DFT results

Calculations on BaS3 in C2/m with PBEsol yield an E<sub>f</sub> of -1.02 eV atom⁻¹.

Calculations on GaAsSe<sub>3</sub>Te in P1, #1 with r2SCANh+SOC yield a calculated band gap of 1.66 eV.

With PET-MAD-S 1.6+D3(BJ) (machine-learned potential), we obtain for strontium monoaluminate (SrAl<sub>2</sub>O<sub>4</sub>) in Fd-3m, #227 (remark: without LO-TO splitting) a top zone-centre optical mode of 783 1/cm.

Calculations on CsNaIn<sub>2</sub>Br<sub>4</sub> in P2/m, #10 with PBEsol yield a cell volume per atom of 36.0 Å³ per atom.